amorphous SiO2 with 4.1 F per nm², etch step (*O)2SiF2 + CHF3(g) → (*O)SiF3 + *OCHF2 (CHF3 breaking the Si-O back bond; once the site has reacted with 1 HF), at the Si that starts bonded to F at 1.56, F at 1.57, O at 1.60 and O at 1.60 Å, whose 1.60 Å bond breaks, 1.45 nm² cell
functional: r²SCAN+rVV10
remark: one patch of a glass that a learned potential made; one site of one small amorphous model; the surface is metastable, as it has a lower form; so low a frequency is only rough
TS imag. freq. (lower limit): 158 cm⁻¹

pristine GaN(10-10), etch step (*N)2(*NH)GaBr → the surface without it + GaBr(g) (GaBr leaving; once the site has reacted with 1 HBr), 0.99 nm² cell
functional: r²SCAN+rVV10
remark: it's only for a move to another site; the saddle covers only part of the step; the saddle may be that of another motion; so low a frequency is only rough
TS imag. freq. (lower limit): 30 cm⁻¹

MoS<sub>2</sub> monolayer in which one upper S atom in 16 is vacant, etch step SF4(g) → F (on 3 Mo) + SF3 (near the surface, with no covalent bond to it) (SF4 breaking its S-F bond), 1.40 nm² cell
functional: r²SCAN+rVV10
remark: so low a frequency is only rough
TS imag. freq. (lower limit): 111 cm⁻¹

Si(100)-(2×1) with a monolayer of hydrogen (one H on every dimerized Si), reaction Si-H* + SiH3(NMe2) → Si-SiH3* + HNMe2 (ligand exchange on a hydrogen-ended surface), 1.18 nm² cell
functional: r²SCAN+rVV10
remark: so low a frequency is only rough
lower bound on the imaginary barrier frequency ω‡: 64 cm⁻¹

(0001) surface of β-Si<sub>3</sub>N<sub>4</sub> terminated by NH<sub>2</sub> (6.0 nm⁻²) and NH (6.0 nm⁻²), etch step (*N)2(*NH)SiCl + H2O(g) → (*N)2(*NH)Si(OH) + HCl(g) (H2O replacing Cl), 1.50 nm² cell
functional: r²SCAN+rVV10
remark: the saddle may be that of another motion; so low a frequency is only rough
TS imag. freq. (lower limit): 84 cm⁻¹